DFT results

| Formula | Symmetry | System | Method | Remark | Result |
|---|---|---|---|---|---|
| Ge(111) slab with a single Cl atom adsorbed on every top-layer atom | - | band of the Ge-Cl stretch of Cl bonded to Ge (9 modes per cell), simulation cell of 1.2 nm² | r²SCAN+rVV10 | - | harmonic wavenumber (intensity-weighted mean) 434 cm-1 |
| Nb diffusion along the Σ7 (321)[-111] symmetric tilt grain boundary in bcc Mo | - | - | r2SCAN | this method missed its lab check | activation energy including any defect formation (along [-111]) 3.14 eV; activation energy including any defect formation (along [1-45]) 3.73 eV |
| aqueous Si-N bond scission in Si(NHSiH3)2(OH)-NHSiH3 (a cluster representing silicon nitride) by H3PO4 in the presence of H3O⁺ | - | associative route in 1 M pre-associated etchant with 3 extra explicit solvent waters | ωB97M-V/C-PCM//B3LYP-D4 | this method missed its lab check | Gibbs energy of the third transition state relative to the separated reactants (Si-N breaks, 25 °C) 12.9 kJ/mol; Gibbs energy of the product complex relative to the separated reactants (25 °C) -26.9 kJ/mol |
| clean monoclinic HfO2(-111) surface | - | Co atom (in C11H10Co2O5; bonded to 5 C and Co) of the adsorbed product of the step CCTBA → CO* + C11H10Co2O5* (CCTBA dissociates at its Co-C bond), adsorbate coverage of 0.76 per nm² | r²SCAN ΔSCF on r²SCAN+rVV10 geometries | its lab check passed, but had no case like this; its calibration, in a metal, may not carry over; the product may have lower forms; less sure for a transition metal in a compound | core-level Co 2p3/2 binding energy (from the vacuum level of the adsorbate-free surface, calibrated to one measured line) 786.18 eV |
| zinc-blende GaAs | F-43m | B on Ga's site next to Ga on As's site, charge +1, spin 1/2, about Cs symmetry, nucleus: Ga with 3 As at 2.44 to 2.47 Å and 1 Ga at 2.57 Å, 2.57 Å from the atom with the most spin, mean of 2 alike | PBEsol on HSE06 geometries | probably depends on the cell's size; the isotropic part lacks core polarization | isotropic ⁶⁹Ga hyperfine coupling a 231 MHz; axial ⁶⁹Ga hyperfine coupling b (A∥ = a + 2b) 30.3 MHz |
| reaction Al(CH3)3Cl* + NiCl* → Al(CH3)2Cl* + Ni(CH3)Cl* on the Al-terminated Ni2Al3(10-11) surface | - | - | rev-vdW-DF2 | this method missed its lab check; the barrier may be far too high, as the path may not begin at the reactant's lowest pose; only an estimate, as no saddle converged | activation barrier from the separately adsorbed reactants 1.32 eV |
| zinc-blende GaP | - | Sn on the P site, charge 0, spin 1/2, about C1 symmetry, nucleus: P with 4 Ga at 2.34 to 2.37 Å, 3.91 Å from the atom with the most spin | r²SCAN on HSE06 geometries | the isotropic part lacks core polarization | isotropic ³¹P hyperfine coupling a 56.6 MHz; axial ³¹P hyperfine coupling b (A∥ = a + 2b) 22.1 MHz |
| bare Pt(111) facet | - | reaction Me* → CH2* + H* (ligand's decomposition on a metal; following CH4 → Me* + H), surface supercell of 1.07 nm² | RPBE//r²SCAN+rVV10 | its electronic state is in doubt | activation barrier 0.91 eV; reverse barrier 0.57 eV |
| (2×1)-reconstructed Si0.5Ge0.5(100) surface with each dimer atom terminated by one hydrogen atom | - | etch step (*Si)2(*SiH)Ge(OH) + H2O(g) + H2O(g) → (*Si)2Ge(OH)2 + *SiH2 + H2O(g) (H2O breaking the Ge-Si dimer bond, with a second H2O as the proton's relay), reacting Ge: initial d(Ge-O) = 1.81 Å, d(Ge-Si) = 2.40, 2.41, 2.46 Å, 2.46 Å bond broken, 1.22 nm² supercell | transition-state theory on r²SCAN+rVV10 | this method missed its lab check on barriers; a lower path may exist; one random arrangement of the alloy; the saddle may be that of another motion | log10 of the rate constant of crossing the barrier in s⁻¹ (from the adsorbed state, 25 °C) -13.6; log10 of the rate constant of crossing the barrier in s⁻¹ (from the adsorbed state, 250 °C) -2.6; log10 of the rate constant of crossing the barrier in s⁻¹ (from the adsorbed state, 600 °C) 3.2 |
| α-cristobalite SiO2(101) with 4.9 single silanols per nm² | - | band of the antisymmetric deformation of CH3 bonded to C (mixed with the scissor of CH2 bonded to C and N; 2 modes per cell) at the reacting site before the step O-Hf(NEtMe)(OH)2* + H2O → O-Hf(OH)3* + HNEtMe (earlier: Hf(NEtMe)4 binds at O-H and loses NEtMe as HNEtMe, then H2O replaces the grafted group's NEtMe with OH, releasing HNEtMe (twice)), 1.6 nm² cell | PBEsol | such values missed their lab check in r2SCAN+rVV10 | harmonic wavenumber (intensity-weighted mean) 1417 cm-1 |
| gas-phase EI fragmentation MgH(NiPr2) + e⁻ → [Mg(NiPr2)]⁺ (rearrangement ion) + H + 2e⁻ | - | - | PBE0-D3(BJ)//ωB97X-D3(BJ) | not checked against measurements | thermochemical threshold energy at 0 K 9.34 eV |
| amorphous ternary oxide containing gallium and zinc in a mole ratio of 5 to 1 | - | O atom (bonded to 3 Ga; 3.64 Å from the defect) at an O vacancy holding two H (charge +2; as one H on metal and a hydroxyl; the missing O was bonded to 3 Ga; nearest metals Ga at 1.6 Å, Ga at 2.6 Å, Ga at 3.0 Å, Ga at 3.3 Å and Ga at 3.3 Å) | r2SCAN | not checked against measurements; a learned potential made the glass; without the cell's charged background, about 0.2 eV higher per unit of positive charge; with the core hole its sign may differ | initial-state O 1s binding-energy shift (relative to its element's mean in the defect-free film) 0.14 eV; initial-state O 1s binding-energy shift (relative to the same atom without the defect) 0.48 eV |
| oxygen vacancy with 2 incorporated hydrogen atoms near the interface of monoclinic HfO2(001) on amorphous SiO2 | - | located in the monoclinic-phase HfO2, 5.9 Å off interface #1 | HSE06 | one site in one model; its depth differs with its charge; this method missed its lab check | isotropic Hf-177 hyperfine coupling of the atom with the most spin (charge state +1) -52.4 MHz |
| AlSb | F-43m | Si_Al substitutional defect at a 30° Shockley partial with Sb core, Burgers vector 1/6⟨112⟩, line along ⟨110⟩, glide plane (111), core structure: glide set, with its core atoms paired along the line, one defect per 17.5 Å of line | r2SCAN | this method missed its lab check in Si; the core shifts or is rebuilt, so it depends on the defects' spacing | binding energy to the dislocation (positive if they attract, charge 0) 0.56 eV |
| Pca2_1 Hf0.5Zr0.5O2(111) ferroelectric capacitor with Ir(111) electrodes under short-circuit boundary conditions | - | 6 cation planes thick, ordered alloy, fcc Ir strained to fit the film, abrupt single-domain model, polarization counted from cubic fluorite, with 1/2 H added for each outermost cation at its top interface, polarized away from the top interface, planes counted from the interface that the polarization points away from | r²SCAN+rVV10 | not checked against measurements | out-of-plane polar cation-anion offset in cation plane 1 0.15 Å; out-of-plane polar cation-anion offset in cation plane 2 0.18 Å; out-of-plane polar cation-anion offset in cation plane 3 0.17 Å; out-of-plane polar cation-anion offset in cation plane 4 0.17 Å; out-of-plane polar cation-anion offset in cation plane 5 0.17 Å; out-of-plane polar cation-anion offset in cation plane 6 0.23 Å |
| initially bare cubic TaN(100), then modified (N replaced by 3 Cl: 2.6 per nm²) | - | recoil ejection of Cl from the surface, topmost Cl, bonded to 1 surface Ta atom, initial velocity along the outward normal, 0.77 nm² supercell, T = 0 K | r2SCAN | not checked against measurements; r2SCAN probably overstates the slab's magnetism | frozen-atom removal energy (to take neutral Cl far away with every atom frozen) 4.39 eV |